Simulation summary

[RPBE] diffusive transport of silver along the Σ3[1-10](111) symmetric tilt GB in copper (fcc) (remark: the same calculation in r2SCAN missed its lab check): segregation energy from its most stable site in bulk Cu (negative if bound) = 0.00 eV